## a regular Si-Si bond near the interface of SiO2 on Si(001) (model 3), 1.6 Å into the Si from interface 1, total charge 0, reaction: Si-Si + H2S → Si-SH + H-Si
DFT (r2SCAN) results
remark: one path at one site in one model; an end point may not be fully relaxed; the products have a lower arrangement; not checked against measurements
energy of the reaction-path end point relative to the neutral site and H₂S at infinite separation: 1.82 eV